Calculated properties

compound & case & functional & shortest Si–Si bond length [Å] & longest Si-Si bond distance [Å] & Si–C(ads) bond length [Å] \\
\hline
bare Si(100) in the p(2×2) buckled-dimer reconstruction & surface Si atom (bonded to 3 Si, and to C of the adsorbate; 0.4 Å below the adsorbate-free surface's top heavy atom; one of 4 alike) beside intact adsorbed hexafluorobutadiene, at a coverage of 0.85/nm² & r²SCAN+rVV10 & 2.32 & 2.38 & 2.00 \\